DFT results

According to r2SCAN+rVV10, Cs1 Cu1 Lu1 Te3 (P21/m, No. 11) has a cell volume per atom of 34.5 Å³ per atom.
At the r2SCAN shifted to the HSE06 gap level, antifluorite Be<sub>2</sub>C shows an absorption coefficient at 589 nm from direct transitions of 0.00 per μm and an ideal solar cell efficiency for a 0.5 μm thick absorber with direct absorption only of 0.0 %.
At the r2SCAN level, GaIr<sub>2</sub>Mg<sub>2</sub> (P4/mbm, #127) shows a bulk modulus B of 133 GPa.
At the r2SCAN level, Sc<sub>2</sub>BC<sub>2</sub> (I4/mmm, #139) shows an electric field gradient (EFG) V<sub>zz</sub> at scandium nuclei of 3.82 ×10²¹ V/m², an asymmetry parameter of the electric field gradient at Sc of 0.00, a modulus of the scandium nuclear quadrupole coupling e²Qq/h of 20.3 MHz, a highest-frequency Sc NQR line of 4.35 MHz, an electric field gradient (EFG) V<sub>zz</sub> at boron nuclei of -2.81 ×10²¹ V/m² and an asymmetry parameter of the electric field gradient at B of 0.00.